DFT results

| Compound | Space group | Case | Functional | Remark | Result |
|---|---|---|---|---|---|
| gaseous Zn(dmae)2 | - | name: bis(2-dimethylaminoethoxo)zinc | ωB97X-D3(BJ) | - | Hirshfeld charge on Zn 0.48 e; Hirshfeld charge on each 2-dimethylaminoethoxo ligand -0.24 e |
| adsorbate-free cubic-phase TaN(100) with structural distortion | - | surface Ta atom (bonded to 5 N, and to O of the adsorbate; 0.5 Å below the adsorbate-free surface's top heavy atom; one of 2 alike) beside reacted H2O2 (split into 2 × OH (on Ta)), surface coverage 0.65 nm⁻² | r2SCAN ΔSCF on r2SCAN+rVV10 geometries | its lab check passed, but had no case like this; the thin slab distorts; the surface is metastable, as it has a lower form; the slab is probably too thin, so it may be 0.4 eV off; its calibration, in a metal, may not carry over; other products may be lower | Ta 4f7/2 BE (vs. E_F, one-point calibration to experiment) 24.20 eV |
| one Re atom on a perfect, vacancy-free 1H-TaS2 ML sheet (freestanding) | - | - | rev-vdW-DF2 | the same calculation in r2SCAN+rVV10 missed its lab check | lowest-energy-site energy with respect to bulk rhenium 1.85 eV; energy at the through-sheet saddle point with respect to bulk rhenium 4.64 eV |
| shorted metal-ferroelectric-metal structure of Pca2_1 Hf0.5Zr0.5O2(001) with Au(111) as top and bottom electrodes | - | 8-cation-layer film, cation-ordered, fcc Au electrodes strained to the film's lattice, monodomain, sharp interfaces, polarization referenced to the cubic fluorite phase | r2SCAN+rVV10 | not checked against measurements; an electrode reconstructed | internal electric field along the film normal (positive along the polarization) -0.1 MV/cm |
| reaction Al(N(CH3)2)2* → Al(N(CH3)2)* + N(CH3)2* on Al-terminated RuAl(100) | - | - | RPBE//rev-vdW-DF2 | - | energy barrier for the surface reaction from the adsorbed initial state 0.98 eV |
| H–Si(100)(2×1) with one Si–H bond per dimer atom | - | C atom (in C3H7O; bonded to 3 H and C; one of 2 alike) of reacted acetone (turned into C3H7O (with H from the slab, on Si)), surface coverage 0.85 nm⁻² | PBEsol ΔSCF on r2SCAN+rVV10 geometries | other products may be lower | C 1s core-electron binding energy (CEBE) from the adsorbate-free substrate's vacuum level on a scale anchored to one measured line 289.46 eV |
| loss of one H atom from adsorbed SiH4 to the W(110) surface, leaving SiH3* and H* | - | - | optB88-vdW//rev-vdW-DF2 | the same calculation in rev-vdW-DF2 missed its lab check; it probably has a faster way to split | energy barrier for the surface reaction from the adsorbed initial state 0.02 eV; saddle-point energy with respect to the gaseous reactant -2.44 eV |
| the reaction CH2C(O)CHC(CH)O* → CH2C(O)CHC(C)O* + H* on Ru(0001) | - | - | rev-vdW-DF2 | this method missed its lab check | energy barrier for the surface reaction from the adsorbed initial state 0.45 eV |
| O-vacancy defect near the interface of an amorphous Al2O3 film on amorphous SiO2 | - | 2.1 Å into the amorphous Al2O3 from interface 1, total charge +1, reaction: H in the O vacancy → the vacancy + H on a nearby anion | HSE06 + transition-state theory with a kT/h prefactor | one path at one site in one model; not checked against measurements | log10 of the ZPE-corrected forward rate constant in s⁻¹ at 125 °C -23.8; log10 of the ZPE-corrected forward rate constant in s⁻¹ at 400 °C -8.6 |
| clean Cu(111) | - | ordered monolayer of the carboxylic acid C9H18O2 (R-COOH → RCOO* + ½ H2, R = octyl), 4.55 molecules/nm², 1 per cell | optB88-vdW on rev-vdW-DF2 geometries | this kind of calculation missed its lab check; such changes were mostly too negative; noisy by about 0.05 eV | ΔΦ -1.03 eV |
| gaseous Cr(CO)3 | - | name: tricarbonylchromium | binary-encounter-Bethe (BEB) theory on Hartree-Fock orbitals with an ωB97M-V threshold | not checked against measurements; Hartree-Fock's electronic state may differ from DFT's; a ground state's spin is unsure | total EI cross section (8 eV) 0.286 Å²; total EI cross section (10 eV) 0.761 Å²; total EI cross section (12 eV) 1.16 Å²; total EI cross section (15 eV) 1.78 Å²; total EI cross section (20 eV) 3.32 Å²; total EI cross section (30 eV) 6.66 Å² |
| CoCl2⁻ + OH channel of dissociative attachment to CoCl2(OH) in the gas phase | - | - | r2SCAN-D4//ωB97X-D3(BJ) | not checked against measurements | thermochemical reaction threshold ΔE(0 K) -0.01 eV |
| AlMe2(OiPr) adsorbed on bare C54-TiSi2(001) | - | 0.64 intact molecules per nm² | r2SCAN+rVV10 | not checked against measurements; the thin slab distorts; counts from the monomer, though the vapour can be largely dimers; the surface is metastable, as it has a lower form; a bond of the surface opens | binding energy to the surface (negative if bound) -2.68 eV |
| hydroxylated monoclinic HfO2(-111), with 2.3 terminal OH and 2.3 bridging OH per nm² | - | F atom (bonded to Mo; F-Mo 1.86 Å) of intact adsorbed MoF6, coverage 0.76 per nm² | PBEsol ΔSCF on r2SCAN+rVV10 geometries | not checked against measurements; partly dissociated, with a bond stretched by over 18% | F 1s BE shift (reference: F attached to Mo in MoF6 vapor) -3.41 eV |
| dissociative electron attachment to gas-phase AsHBr yielding H⁻ and AsBr | - | - | B2GP-PLYP-D3(BJ)//ωB97X-D3(BJ) | not checked against measurements | thermochemical reaction threshold ΔE(0 K) 2.15 eV |
| TiO2 in non-crystalline form | - | one Ne atom, site of lowest insertion energy in one supercell, nearest atom of the unperturbed glass 2.27 Å from its center, tightest contact Ne–O 2.43 Å | rev-vdW-DF2 on r2SCAN+rVV10 geometries | not checked against measurements; a learned potential made the glass | incorporation energy relative to the isolated gas species (negative if bound) 0.40 eV |
| polar orthorhombic (Pca21) HfO2 with Sr on 3.12% of the cation sites and compensating vacancies on 1.56% of the O sites | - | (111) film at +2% biaxial strain, one quasi-random Hf31SrO63 cell, uniform polarization reversal with the polar and spacer layers swapping roles | DFT-LDA | the same calculation in r2SCAN+rVV10 missed its lab check; another path to the same state is lower; real films switch at far lower fields | ideal coercive field from the steepest point of the switching energy profile, forward 12.4 MV/cm; intrinsic coercive field from max. dE/dP along the path, backward switching 12.4 MV/cm |
| the reactant complex of the gas-phase reaction Si(CH3)3(OCH3) + Si(OOH)(OSiH3)3 → Si(CH3)3(OOSi(OSiH3)3) + CH3OH | - | singlet; second reactant: a molecular model of a hydroperoxide; surface modeled: silica | PBE0-D3(BJ)//ωB97X-D3(BJ) | not checked against measurements | enthalpy minus the summed enthalpies of the isolated reactants, all at 298 K -47.7 kJ mol⁻¹ |
| F-terminated α-Al2O3(0001) (10.2 F/nm²) | - | reaction Al* + 3 F* + H(Me2amd)(g) → Al vacancy + AlF2(Me2amd)(g) + HF(g) (Me2amd = N,N'-dimethylacetamidinate) at a top Al atom (originally bonded to 3 F and 3 O), rebuilt surface geometry, in-plane cell area 1.37 nm² | rev-vdW-DF2//r2SCAN+rVV10 | r2SCAN+rVV10 missed its lab check on which materials etch; the starting site has a lower form; the surface has many rebuilt forms, and lower ones may exist | net reaction energy per atom removed 3.67 eV |
| gaseous CoEt(CO)2 | - | name: dicarbonyl(ethyl)cobalt | ωB97M-V//ωB97X-D3(BJ) | not checked against measurements | adiabatic ionisation energy 6.61 eV |
| scandium trialuminide | Pm-3m | Sc interstitial, most stable open-site configuration found, dumbbells excluded | r²SCAN | - | defect relaxation volume (108-site supercell) 40.1 Å³ |
| [PtCl4(H2O)2] dissolved in water | - | singlet state, octahedral geometry | B3LYP-D4/C-PCM with no outer waters | - | minimum platinum-to-chlorine bond distance 2.296 Å; greatest distance from Pt to a bonded Cl atom 2.353 Å; Pt–OH2 bond length 2.118 Å |
| the aqueous equilibrium [VO(OH)3] + C2H4O2 ⇌ [VO(C2H3O2)(OH)2(H2O)] | - | ligand, in any protonation state: acetate | PBE0-D3(BJ)/SMD//B3LYP-D4 with no outer waters | not checked against measurements, and ωB97M-V/SMD's mean absolute error on binding constants is 8.1 log units | log K_eq at 25 °C -5.2 |
| SiHCl adsorption on Ru/Si-terminated CsCl-type RuSi(110) | - | - | rev-vdW-DF2 | this method missed its lab check | formation energy referenced to gas-phase SiH4, HCl and H2 -1.78 eV |